compound & system & method & maximum Br–Ge–H valence angle [°] \\
\hline
gaseous GeHBr3⁻ & doublet, anion of: tribromogermane & ωB97X-D3(BJ) & 100 \\